Ni3RhPt2 [P3m1]
functional: PBEsol
magnetic moment per atom: 0.53 μB/atom

B₃CsS₅ [P1, no. 1]
functional: HSE06
heat of formation: -0.72 eV/atom

C₆H₄BBrO₂ [C2/c, no. 15], -2.25% equibiaxial strain in (001), other strain components zero
functional: LDA
electron effective mass: 1.49 m_e

CdF₄H₂ [C2/m, no. 12]
functional: HSE06+D3(BJ)
calculated VBM–CBM gap: 6.54 eV

Mo₃NiRu₂ [P6̄m2, no. 187]
functional: HSE06
remark: without LO-TO splitting
highest optical phonon frequency at Γ: 257 1/cm

Zn2SnGeAs4 [Fmm2]
functional: r²SCAN
remark: doubtful: the gap is so narrow that the bands may be crossed or inverted
calculated VBM–CBM gap: 0.03 eV

Li₃NbS₂Se₂ [Cmm2, no. 35], biaxial ε∥ = +0.8%, (100) plane
functional: r2SCANh
calculated VBM–CBM gap: 3.43 eV

Pb₃S₄Sn [C2/c, no. 15]
functional: r²SCAN
configurational energy relative to the ordered C2/m structure containing 42% unlike pairs: -0.027 meV/atom